trigonal SnZr3CGe3 [P3m1] by DFT-LDA => theoretical VBM–CBM gap 0.0 eV